First-principles data

Within r2SCAN, NiAl₂S₄ (P4₁22) is found to have a magnetic moment per atom of 0.0 μB/atom.
Rb2Mg3ScF12 (R-3m) was studied in r2SCAN, where its product of resistivity and electron mean free path along the least favourable axis equals 862 ×10⁻¹⁶ Ω m² and its current spin polarisation P equals -100 %.
yttrium barium cuprate (Pmmm) was studied in r2SCAN, where its magnetic moment per atom equals 0.0 μB/atom.
Fe2Te4O11 (P21/c) was studied in r2SCAN+U, where its E_f equals -1.3 eV/atom.
Sr₄In₂Ga (R-3m) was studied in r2SCAN, where its magnitude of the Ga quadrupole coupling constant equals 0.166 MHz and its highest NQR transition frequency for Ga equals 0.083 MHz.
Within r2SCAN, Cu₂AuSn₄ (R-3m) is found to have a plasma energy of 7.21 eV, an rms electron group velocity at E_F of 11.1 ×10⁵ m/s, a resistivity–mean free path product (ρλ) of 11.1 ×10⁻¹⁶ Ω m², an ω_p,min of 6.61 eV, a largest principal plasma frequency of 7.49 eV and a resistivity–mean free path product along the best axis of 10.3 ×10⁻¹⁶ Ω m².
AcAg₂BS₄ (I222) was studied in r2SCAN, where its volume equals 20 Å^3/atom.
Mg₈Pt₂Au (C2/m) was studied in r2SCAN (remark: metallic, and in good metals electrons carry most of the heat), where its B/G equals 2.39, its P-wave velocity V_P equals 3.98 km/s, its v_t equals 2.06 km/s, its average sound speed v_avg equals 2.31 km/s, its Debye temperature T_D equals 258 K and its minimal lattice thermal conductivity (k_min) equals 0.63 W m-1 K-1.